DFT results

With r2SCAN+rVV10, we obtain for a-Se-S-Ge-Ag (28 at.% S, 17 at.% Ge and 10 at.% Ag, balance Se) (remark: a learned potential made the glass; its conductivities tend to be high) a Cahill-Pohl minimum thermal conductivity at room temperature of 0.31 W/m-K, a high-temperature k_min from the Cahill model of 0.32 W/m-K, a longitudinal sound velocity vl of 2.51 km/s and a transverse sound velocity of 1.30 km/s.

With r2SCAN+rVV10, we obtain for a-Se-Sb-Ge (20 at.% Sb and 16 at.% Ge, balance Se) (remark: a learned potential made the glass; its conductivities tend to be high) a Cahill-Pohl minimum thermal conductivity at room temperature of 0.26 W/m-K, a high-temperature k_min from the Cahill model of 0.26 W/m-K, a longitudinal sound velocity vl of 2.19 km/s and a transverse sound velocity of 1.19 km/s.